- Pd6CrTi (P4/mmm): r2SCAN with spin–orbit coupling orbital contribution to the Cr magnetic moment with spins oriented along the c axis -0.011 Bohr magnetons, Cr orbital moment for magnetization along the a axis -0.005 Bohr magnetons
- Cr2TiTe4 (C2/m): r2SCAN with spin–orbit coupling m_orb(Cr) for M ∥ [1 0 0.73] 0.020 Bohr magnetons, m_orb(Ti) for M ∥ [1 0 0.73] -0.046 Bohr magnetons, Cr orbital moment for magnetization along the b axis 0.022 Bohr magnetons
- Fe8ZrY3 (R3m): r2SCAN with spin–orbit coupling orbital contribution to the Zr magnetic moment with spins oriented along the c axis -0.025 Bohr magnetons, Zr orbital moment for magnetization along the a axis -0.025 Bohr magnetons
- MnAl5 (P-62m): r2SCAN with spin–orbit coupling orbital contribution to the Mn magnetic moment with spins oriented along the c axis 0.019 Bohr magnetons, Mn orbital moment for magnetization along [120] 0.017 Bohr magnetons
- Sr2Mn2Cu15 (R-3m): r2SCAN with spin–orbit coupling orbital contribution to the Mn magnetic moment with spins oriented along the c axis 0.009 Bohr magnetons, Mn orbital moment for magnetization along the a axis 0.009 Bohr magnetons
- CrMnK2Cl6 (I4/m): r2SCAN with spin–orbit coupling orbital contribution to the Mn magnetic moment with spins oriented along the c axis 0.003 Bohr magnetons, Mn orbital moment for magnetization along the a axis 0.005 Bohr magnetons, Cr orbital moment for magnetization along the a axis -0.008 Bohr magnetons
- MnY2Si2 (C2/m): r2SCAN with spin–orbit coupling Mn orbital moment for magnetization along the b axis 0.009 Bohr magnetons, m_orb(Mn) for M ∥ [1 0 0.96] 0.007 Bohr magnetons
- Ti2Co2Pd (P4/mbm): r2SCAN with spin–orbit coupling orbital contribution to the Co magnetic moment with spins oriented along the c axis 0.039 Bohr magnetons
- CoFeYSi2 (I-4m2): r2SCAN with spin–orbit coupling orbital contribution to the Fe magnetic moment with spins oriented along the c axis 0.023 Bohr magnetons, orbital contribution to the Co magnetic moment with spins oriented along the c axis 0.033 Bohr magnetons, Fe orbital moment for magnetization along the a axis 0.039 Bohr magnetons, Co orbital moment for magnetization along the a axis 0.028 Bohr magnetons
- Mn2ZnF6 (Pnnm): r2SCAN with spin–orbit coupling Mn orbital moment for magnetization along the a axis 0.002 Bohr magnetons, Mn orbital moment for magnetization along the b axis 0.002 Bohr magnetons
- In2MnTi6 (P-62m): r2SCAN with spin–orbit coupling Mn orbital moment for magnetization along the b axis 0.005 Bohr magnetons, Mn orbital moment for magnetization along [210] 0.004 Bohr magnetons
- Pd6NiV (P4/mmm): r2SCAN with spin–orbit coupling orbital contribution to the V magnetic moment with spins oriented along the c axis 0.011 Bohr magnetons, V orbital moment for magnetization along the a axis 0.016 Bohr magnetons
- ScCoZn (P-62m): r2SCAN with spin–orbit coupling Sc orbital moment for magnetization along the a axis -0.005 Bohr magnetons
- SnFe5 (P-3m1): r2SCAN with spin–orbit coupling orbital contribution to the Sn magnetic moment with spins oriented along the c axis 0.004 Bohr magnetons, Sn orbital moment for magnetization along the a axis 0.004 Bohr magnetons
- Ir2Co8Fe (C2/m): r2SCAN with spin–orbit coupling Fe orbital moment for magnetization along [101] 0.054 Bohr magnetons, Ir orbital moment for magnetization along [101] 0.090 Bohr magnetons, m_orb(Fe) for M ∥ [−0.08 0 1] 0.058 Bohr magnetons, m_orb(Ir) for M ∥ [−0.08 0 1] 0.112 Bohr magnetons
- PdNi2MnN (P4/mmm): r2SCAN with spin–orbit coupling orbital contribution to the Mn magnetic moment with spins oriented along the c axis 0.011 Bohr magnetons, orbital contribution to the Pd magnetic moment with spins oriented along the c axis 0.028 Bohr magnetons, Mn orbital moment for magnetization along the a axis 0.006 Bohr magnetons
- SnFeSbO6 (P-31c): r2SCAN with spin–orbit coupling orbital contribution to the Fe magnetic moment with spins oriented along the c axis 0.014 Bohr magnetons, Fe orbital moment for magnetization along [1 −1 0] 0.017 Bohr magnetons
- Ru5MnV4 (P4/mmm): r2SCAN with spin–orbit coupling orbital contribution to the Mn magnetic moment with spins oriented along the c axis 0.016 Bohr magnetons, Mn orbital moment for magnetization along the a axis 0.019 Bohr magnetons
- CrFeCoGe (Imm2): r2SCAN with spin–orbit coupling Cr orbital moment for magnetization along the a axis -0.005 Bohr magnetons, Fe orbital moment for magnetization along the a axis 0.033 Bohr magnetons, orbital contribution to the Cr magnetic moment with spins oriented along the c axis -0.008 Bohr magnetons, orbital contribution to the Fe magnetic moment with spins oriented along the c axis 0.037 Bohr magnetons
- Mn4MoHf (F-43m): r2SCAN with spin–orbit coupling Mn orbital moment for magnetization along the b axis 0.002 Bohr magnetons, orbital contribution to the Mn magnetic moment with spins oriented along the c axis -0.002 Bohr magnetons
- VMgF5 (P21/c): r2SCAN with spin–orbit coupling m_orb(V) for M ∥ [1 0 0.19] -0.039 Bohr magnetons
- CoNiCuSe4 (Imma): r2SCAN with spin–orbit coupling orbital contribution to the Ni magnetic moment with spins oriented along the c axis 0.024 Bohr magnetons, Ni orbital moment for magnetization along the a axis 0.018 Bohr magnetons
- Mn2LaBaSe5 (P4/mmm): r2SCAN with spin–orbit coupling orbital contribution to the Mn magnetic moment with spins oriented along the c axis 0.016 Bohr magnetons, Mn orbital moment for magnetization along the a axis 0.022 Bohr magnetons
- GaCo2Y (Pmma): r2SCAN with spin–orbit coupling Y orbital moment for magnetization along the b axis -0.018 Bohr magnetons, Ga orbital moment for magnetization along the b axis 0.000 Bohr magnetons, Y orbital moment for magnetization along the a axis -0.007 Bohr magnetons, Ga orbital moment for magnetization along the a axis -0.004 Bohr magnetons